Calculated properties

crystal & system & method & remark & result \\
\hline
gaseous Fe(CO)3 & name: tricarbonyliron & binary-encounter-Bethe (BEB) theory on G0W0 levels//ωB97X-D3(BJ) & not checked against measurements & maximum of the total ionization cross section σ_ion(E) for electron collisions 13.7 Å²; electron energy at which the ionization cross section peaks 98 eV \\
sinoite (disilicon dinitride oxide) & Co_Si, charge -2, spin 3/2, about C1 symmetry, nucleus: N with 2 Si at 1.64 to 1.65 Å and 1 Co at 1.95 Å, 1.95 Å from the atom with the most spin & HSE06 & - & p-orbital spin population in the atom's PAW sphere 0.023 electrons \\